Computed values

According to HSE06 on r2SCAN+rVV10 geometries, a freestanding Hf0.5Zr0.5O2 membrane with (001) faces and 8 cation layers, derived from the centrosymmetric Pbcn polymorph (bare slab with cations ordered in alternating Hf and Zr planes, Miller indices for a 5.0 × 5.7 × 5.2 Å cell) (remark: not checked against measurements; the k-mesh can miss a band edge) has an ionisation energy (mean of both faces) of 7.56 eV, an electron affinity (mean of both faces) of 2.43 eV and a computed band gap (counting any surface states) of 5.14 eV.
At the r2SCAN+rVV10 level, a free-standing (011) film of 5 cation layers cut from polar orthorhombic (Pmn21) HfO2 (indexed on a 3.4 × 5.1 × 3.8 Å cell, with 1 × (F⁻ added on the positive face and O replaced by F on the negative face) per 43 Å² cell) (remark: not checked against measurements; it may have no barrier to the lower form; only metastable; the k-mesh can miss a band edge) shows an ionisation energy (polarization's positive face) of 7.85 eV, an ionisation energy (polarization's negative face) of 7.43 eV, an electron affinity (polarization's positive face) of 3.99 eV, an electron affinity (polarization's negative face) of 3.57 eV and a computed band gap (counting any surface states) of 3.86 eV.
At the r2SCAN+rVV10 level, a free-standing (111) film of 5 cation layers cut from polar orthorhombic (Pca21) ZrO2 (polar axis c, at +3% biaxial strain, with 1 × (OH⁻ added on the positive face and H⁺ added on the negative face) per 49 Å² cell) (remark: the same calculation in HSE06 missed its lab check; sensitive to the arrangement of H; the k-mesh can miss a band edge) shows an ionisation energy (from the bulk band edge, polarization's positive face) of 7.01 eV and an ionisation energy (from the bulk band edge, polarization's negative face) of 6.21 eV.
According to one-shot HSE06 on r2SCAN+rVV10 orbitals and geometries, a free-standing (100)-oriented anatase TiO2 film (I41/amd, 8 cation layers thick) (2×1 cell, with 2 × (O replaced by 2 F) on each face per 72 Å² cell) (remark: this method missed its lab check; the k-mesh can miss a band edge) has an ionisation energy (from the bulk band edge, mean of both faces) of 9.38 eV.
According to one-shot HSE06 on r2SCAN+rVV10 orbitals and geometries, an unsupported w-AlN(0001) film (P6_3mc, 10 cation layers) (OH⁻/H⁺ adsorbed on the positive/negative polar surface, 3 of each per 2×2 supercell of area 33 Å²) (remark: this method missed its lab check; sensitive to the arrangement of H; the k-mesh can miss a band edge) has an ionisation energy (from the bulk band edge, polarization's positive face) of 7.00 eV and an ionisation energy (from the bulk band edge, polarization's negative face) of 4.25 eV.
According to r2SCAN+rVV10, an isolated slab of 6 cation layers cleaved from bulk rutile GeO2 (P42/mnm) along the (101) plane ((2×1) surface cell of 46 Å², 1 NH3 adsorbed per side) (remark: not checked against measurements; sensitive to the arrangement of H; the k-mesh can miss a band edge) has an ionisation energy (mean of both faces) of 5.95 eV, an electron affinity (mean of both faces) of 4.04 eV and a computed band gap (counting any surface states) of 1.91 eV.
At the r2SCAN+rVV10 level, a free-standing (-111) film of 6 cation layers cut from monoclinic (P21/c) HfO2 (bare, doped with 2 La for Hf and 1 O vacancy per 44 Å² cell, dopants in the middle layers) (remark: not checked against measurements; the k-mesh can miss a band edge) shows an ionisation energy (face with the higher vacuum level) of 6.86 eV, an ionisation energy (face with the lower vacuum level) of 6.51 eV, an electron affinity (face with the higher vacuum level) of 3.61 eV, an electron affinity (face with the lower vacuum level) of 3.26 eV and a computed band gap (counting any surface states) of 3.25 eV.
According to one-shot HSE06 on r2SCAN+rVV10 orbitals and geometries, a freestanding (111) film of cubic-phase CeO2 (fluorite, space group Fm-3m) with a thickness of 5 cation layers (double-sided H2O adsorption, 1 per side per 51 Å² cell) (remark: not checked against measurements; sensitive to the arrangement of H; the k-mesh can miss a band edge) has an ionisation energy (mean of both faces) of 7.22 eV.